At the r²SCAN level, tetragonal dimanganese boride shows a NN B–B separation of 2.11 Å and a closest Mn–B contact distance of 2.18 Å.

At the r²SCAN level, Ti8NiAu3 [P4/mmm, no. 123] shows a bare plasma frequency ωpl of 2.85 eV, a square root of the mean-square Fermi velocity of 3.25 ×10⁵ m/s, a figure of merit ρ0λ of 21.9 ×10⁻¹⁶ Ω m², a minimum plasma energy ħω_p of 2.60 eV, a highest plasma frequency ωp in any direction of 2.98 eV and a ρλ product along the best axis of 19.9 ×10⁻¹⁶ Ω m².